At the HSE06 level, O on N's site next to O on N's site in h-BN (P63/mmc) (at the measured lattice, charge -1, spin 1/2, about C1 symmetry, nucleus: B with 3 N at 1.44 to 1.48 Å, 3.47 Å from the atom with the most spin) shows a ¹¹B nuclear quadrupole coupling eQV_zz/h of 3.43 MHz, an electric field gradient asymmetry parameter of 0.15, a ∫(ρ↑ − ρ↓) dV over the atom's Voronoi cell of 0.033 electrons, a s-projected spin magnetization within the atom's PAW sphere of 0.002 electrons and a net p-electron spin within the atom's projector augmented-wave sphere of 0.019 electrons.